formula  symmetry  case  theory  remark  result
Cl-covered Si(001)-2×1  -  neutral Bi atom on Si's site, 2.36 nm² cell  r²SCAN+rVV10  this method missed its lab check  segregation energy from the ninth atomic layer to the top atomic layer (negative if favourable) -0.19 eV; segregation energy from the ninth atomic layer to the second atomic layer (negative if favourable) -0.27 eV; segregation energy from the ninth atomic layer to the third atomic layer (between the dimer rows) (negative if favourable) -0.17 eV; segregation energy from the ninth atomic layer to the third atomic layer (under a dimer row) (negative if favourable) 0.02 eV; segregation energy from the ninth atomic layer to the fourth atomic layer (between the dimer rows) (negative if favourable) -0.20 eV; segregation energy from the ninth atomic layer to the fourth atomic layer (under a dimer row) (negative if favourable) 0.12 eV
Si(100)-(2×1):H,OH in which every dimer carries one OH and one H and every OH sits on the same side of the row  -  etch step (*Si)2(*SiH)Si(OH) + HBr(g) → (*Si)2(*SiH)SiBr + H2O(g) (HBr replacing OH), surface unit cell of 1.18 nm²  r²SCAN+rVV10  the saddle covers only a later part of the step  zero-point correction to the activation barrier (from the start of the path) 0.07 eV; zero-point correction to the transition-state energy (relative to the separated reactants) 0.16 eV
a-Si3N4 with 4.3 NH2/nm² and 4.3 NH/nm²  -  reaction Hthd → thd* + H* (by O-H scission, opening one of the surface's Si-N bonds; Hthd = 2,2,6,6-tetramethyl-3,5-heptanedione (enol)), A = 2.33 nm², P = 10 Pa  transition-state theory on rev-vdW-DF2//r²SCAN+rVV10  this method missed its lab check on sticking probabilities; its edge-sharing tetrahedra may be unusually reactive; one patch of a glass that a learned potential made; the product can fall back, so it assumes a further step that takes 1 s; the slab has a lower form; with estimated vibrations  log10 of the net rate per site in s⁻¹, ignoring competing reactions (150 °C) -11.0; log10 of the net rate per site in s⁻¹, ignoring competing reactions (250 °C) -11.8; log10 of the net rate per site in s⁻¹, ignoring competing reactions (350 °C) -12.4; log10 of the net rate per site in s⁻¹, ignoring competing reactions (450 °C) -12.8
wurtzite AlN with Ca on 16.7% of the cation sites and Ti on 16.7% of the cation sites  -  (0001) film at +2% biaxial strain, one quasi-random Al32Ca8Ti8N48 cell  LDA  not checked against measurements  longitudinal sound speed along c at open circuit 8.29 km/s
Si-Si bond cleavage in Si(SiH3)2(OH)-SiH3 (a cluster model of silicon) by F⁻ in aqueous solution  -  3 additional explicit H₂O, etchant at 1 mol L⁻¹, associative reaction path  LC-ωPBE-D3(BJ)/SMD//B3LYP-D4  this method missed its lab check  Gibbs energy of the reactant complex relative to the separated reactants (25 °C) 21.6 kJ/mol; Gibbs energy of the first transition state relative to the separated reactants (Si-F forms, 25 °C) 55.3 kJ/mol; Gibbs energy of the intermediate relative to the separated reactants (adduct, 25 °C) 49.6 kJ/mol; Gibbs energy of the second transition state relative to the separated reactants (Si-Si breaks and H transfer, 25 °C) 92.9 kJ/mol; Gibbs energy of the product complex relative to the separated reactants (25 °C) -33.3 kJ/mol
dissociative ionization of gas-phase CoOF2 by electron impact to give CoF2⁺ + O + 2e⁻  -  -  PBE0-D3(BJ)//ωB97X-D3(BJ)  not checked against measurements  thermochemical threshold energy at 0 K 12.70 eV
*CH3C(CH2)(CH3)N → *CH3C(CH2)CH3 + *N on t-WSi2(112) (tetragonal phase, Si-terminated)  -  -  RPBE//rev-vdW-DF2  not checked against measurements  reaction energy (each species adsorbed separately) -0.02 eV
non-crystalline InGaZnO4 formed by cooling at 270 kelvin per picosecond  -  In atom (neighbours O at 2.09, 2.10, 2.14, 2.23, 2.26 and 2.51 Å; nearest metal Ga at 2.99 Å; 2.77 Å from the defect) at interstitial H (charge +1; as a hydroxyl; nearest metals Ga at 2.3 Å, Zn at 2.5 Å, Zn at 2.7 Å, In at 2.8 Å and In at 3.5 Å)  r2SCAN  such values missed their lab check, which had only other elements; a learned potential made the glass; includes a lasting rearrangement of the glass  quadrupole coupling C_Q of ¹¹⁵In 288 MHz; field-gradient asymmetry η 0.24
Ta(NH)F3_ads → Ta(HF)NF2_ads on TaN(10-11) (ε phase, N surface termination)  -  -  RPBE//rev-vdW-DF2  this method puts whole depositions too far uphill  reaction energy (each species adsorbed separately) 1.76 eV
Ga dangling bond back-bonded to three N atoms near the Al2O3/Al0.25Ga0.75N(0001) interface  -  0.9 Å into the Al0.25Ga0.75N from interface 1, the Ga face, (0001), of Al0.25Ga0.75N against Al2O3, total charge 0, reaction: Ga• + H2 → Ga-H + H  HISS  one path at one site in one model; not checked against measurements  forward barrier 0.68 eV
GaN  P63mc  ordered alloy with Fe substituting for 1 of 8 Ga atoms, B4 parent lattice, cell formula Ga7FeN8, cell symmetry P3m1, total charge 0, tensile axis [0001], uniaxial stress conditions  PBEsol  -  true tensile stress (at 15% tensile strain) 33.4 GPa; true tensile stress (at 16.2% tensile strain) 32.6 GPa; true tensile stress (at 17.5% tensile strain) 29.5 GPa
the gas-phase reaction GaMe2(NCO) → GaMe2 + NCO  -  -  a collision-limit estimate on ωB97M(2)//PBE0-D3(BJ)  not checked against measurements  log10 of an upper bound on the high-pressure rate constant in s⁻¹ (200 °C) -32.7; log10 of an upper bound on the high-pressure rate constant in s⁻¹ (300 °C) -23.8; log10 of an upper bound on the high-pressure rate constant in s⁻¹ (400 °C) -17.6
A-La2O3  -  v_O, O site, CN = 6 (La), d_avg = 2.73 Å, M = 0 μB (q = +2), 1 μB (q = +1), metastable at q = +2  DD-r²SCAN  such values missed their lab check  emission width at 0 K (electron capture at charge +2) 0.44 eV
bare Cu(111)  -  N atom (in C4H13AlN; bonded to 3 C and Al) of reacted AlH3(NEtMe2) (split into C4H13AlN (on Cu) and H (on Cu)), coverage 1.14 per nm²  PBEsol ΔSCF on r²SCAN+rVV10 geometries  its lab check passed, but had no case like this; other products may be lower; the hole is probably overscreened in this small cell  core-level N 1s binding energy (from the Fermi level, calibrated to one measured line) 401.24 eV
Si-H scission by HF (aq., Si(GeH3)2F-H cluster for SiGe)  -  3 additional explicit H₂O, etchant at 1 mol L⁻¹, associative reaction path  ωB97M-V/C-PCM//B3LYP-D4  this method missed its lab check  Gibbs energy barrier at 25 °C (largest rise from the reactants or any minimum reached first) 71.7 kJ/mol; log10 of the Eyring rate per bond in s⁻¹ (25 °C, 1 mol/L of etchant) 0.2
the reaction BHOC(CH3)(CHC(CH3)(O))* → BOC(CH3)(CHC(CH3)(O))* + H* on Co(0001)  -  -  r²SCAN+rVV10//rev-vdW-DF2  the same calculation in rev-vdW-DF2 missed its lab check  activation barrier from the adsorbed reactant 0.57 eV
the reaction cyclo[C(CH2CH3)(SiI3)CHCHCHCH]* → cyclo[C(CH2CH3)(SiI2)CHCHCHCH]* + I* on Si-terminated NiSi2(111)  -  -  harmonic transition-state theory on RPBE//rev-vdW-DF2  the barrier may be too low, as DFT didn't follow the whole path  log10 of the backward rate constant in s⁻¹ (300 °C, per site at unit coverages) -2.1; log10 of the reaction probability per collision from the gas (300 °C) -19.8
bare AlN(10-10) surface  -  ordered monolayer of the thiol C12H26S (R-SH → RS* + H*, R = dodecyl, H* on a surface anion), 2.59 molecules/nm², 2 per cell  rev-vdW-DF2  -  number of gauche bonds in the tails 0 per cell; mean number of bonds to the surface 2 per molecule; mean bond length from the molecule's S to the surface's Al 2.50 Å
gaseous Sn(O)H⁻  -  singlet, anion of: hydridooxotin  ωB97X-D3(BJ)  -  zero-point energy 0.170 eV
polar orthorhombic (Pca21) Hf0.5Zr0.5O2 with La on 6.25% of the cation sites and compensating vacancies on 1.56% of the O sites  -  (001) film at -1% biaxial strain, one quasi-random Hf15Zr15La2O63 cell, uniform polarization reversal with the polar and spacer layers swapping roles  PBEsol  not checked against measurements  switching barrier 52.6 meV per formula unit; energy of the reversed state relative to the start, with the dopants left in place 33.0 meV per formula unit; spontaneous polarization (half the charge switched along c) 49.9 μC/cm²
the gas-phase dissociation BiBr → Bi + Br  -  -  r²SCAN-D4//ωB97X-D3(BJ)  not checked against measurements  bond dissociation energy at 0 K 2.74 eV
AlCl adlayer on Al-terminated Al3Ta(110)  -  1.4 nm² surface supercell  rev-vdW-DF2  not checked against measurements; at best metastable in rev-vdW-DF2  mean adsorption energy per adsorbate (negative if bound) (0.7 per nm²) -1.48 eV; mean adsorption energy per adsorbate (negative if bound) (7.2 per nm²) -1.91 eV; mean adsorption energy per adsorbate (negative if bound) (10.8 per nm²) -1.70 eV; mean adsorption energy per adsorbate (negative if bound) (11.5 per nm²) -1.58 eV
Ge  Fd-3m  ordered alloy with Si substituting for 1 of 2 Ge atoms, charge-neutral GeSi cell with F-43m symmetry, sheared on the (111) plane in the [11-2] direction, remaining stresses relaxed to zero  PBEsol  -  true shear stress (at 21% shear strain) 5.74 GPa; true shear stress (at 24.5% shear strain) 5.80 GPa; true shear stress (at 28% shear strain) 5.91 GPa; true shear stress (at 29.8% shear strain) 5.96 GPa; true shear stress (at 31.5% shear strain) 5.91 GPa; true shear stress (at 33.2% shear strain) 5.68 GPa
(101) face of α-cristobalite (SiO2) bearing 4.9 single silanols (≡Si–OH) per square nanometre  -  reaction O-H* + SiH2I2 → O-SiHI2* + H2 (first ligand exchange), 1.63 nm² surface cell  transition-state theory on HSE06-D3(BJ)//r²SCAN+rVV10 with a CCSD(T) cluster correction  r2SCAN+rVV10 missed its lab check on barriers  log10 of the rate constant of crossing the barrier in s⁻¹ (from the adsorbed state, 300 °C) -2.5; log10 of the rate constant of crossing the barrier in s⁻¹ (from the adsorbed state, 400 °C) -0.4